Calculated properties

Calculations on KF (Fm-3m, No. 225) (+2% biaxial strain in the (001) plane) with PET-OMat-S (machine-learned potential) yield a strain-induced change in total energy of 3.093 meV atom⁻¹ and an average in-plane stress (σxx + σyy)/2 (tensile > 0) of 1.173 GPa.

With SevenNet-0 (machine-learned potential), we obtain for zinc-blende ZnSe (F-43m, No. 216) (-2.4% biaxial strain in the (001) plane, other dimensions held) a strain-induced change in total energy of 11.35 meV atom⁻¹ and an average in-plane stress (σxx + σyy)/2 (tensile > 0) of -3.379 GPa.

Calculations on brucite MgH₂O₂ (P-3m1, No. 164) (+3% biaxial strain in the (0001) plane) with r2SCAN+rVV10 yield a strain-induced change in total energy of 8.506 meV atom⁻¹ and an average in-plane stress (σxx + σyy)/2 (tensile > 0) of 6.088 GPa.

Calculations on rock-salt NaBr (Fm-3m, No. 225) (+3% biaxial strain in the (111) plane) with PET-MAD-S 1.6 (machine-learned potential) yield a strain-induced change in total energy of 5.585 meV atom⁻¹ and an average in-plane stress (σxx + σyy)/2 (tensile > 0) of 1.070 GPa.

With non-SCC DFTB (tight binding), we obtain for w-BN (P63mc) (-2.4% biaxial strain in the (10-10) plane) a strain-induced change in total energy of 18.12 meV atom⁻¹ and an average in-plane stress (σxx + σyy)/2 (tensile > 0) of -20.28 GPa.

With GFN1-xTB (tight binding), we obtain for SiC (P3m1, No. 156) (-1.5% biaxial strain in the (0001) plane) a strain-induced change in total energy of 7.768 meV atom⁻¹ and an average in-plane stress (σxx + σyy)/2 (tensile > 0) of -7.360 GPa.

Calculations on ordered Sc₀.₅Al₀.₅N (R-3m, No. 166) (-0.8% biaxial strain in the (0001) plane) with AM05 yield a strain-induced change in total energy of 2.415 meV atom⁻¹ and an average in-plane stress (σxx + σyy)/2 (tensile > 0) of -4.665 GPa.

Calculations on B2NP (I-42d) (+0.5% biaxial strain in the (110) plane) with GFN1-xTB (tight binding) yield a strain-induced change in total energy of 0.800 meV atom⁻¹ and an average in-plane stress (σxx + σyy)/2 (tensile > 0) of 2.924 GPa.

Calculations on AlInPAs (Pmm2, No. 25) (-1.5% biaxial strain in the (001) plane) with PET-OMAD-S (machine-learned potential) yield a strain-induced change in total energy of 3.146 meV atom⁻¹ and an average in-plane stress (σxx + σyy)/2 (tensile > 0) of -1.414 GPa.

Calculations on LiI (Fm-3m) (-1% uniaxial strain along [001]) with MACE-MPA-0 (machine-learned potential) yield a strain-induced change in total energy of 0.202 meV atom⁻¹ and a stress along the uniaxial loading direction (positive for tension) of -0.237 GPa.

Calculations on Ga2AlBN4 (P-42m) (+2.25% biaxial strain in the (001) plane) with PET-OMat-S+D3(BJ) (machine-learned potential) yield a strain-induced change in total energy of 10.33 meV atom⁻¹ and an average in-plane stress (σxx + σyy)/2 (tensile > 0) of 7.409 GPa.

Calculations on B11 AgZr (P4/nmm, No. 129) (+3.6% uniaxial strain along [110]) with PET-MAD-S 1.6 (machine-learned potential) yield a strain-induced change in total energy of 10.29 meV atom⁻¹ and a stress along the uniaxial loading direction (positive for tension) of 4.697 GPa.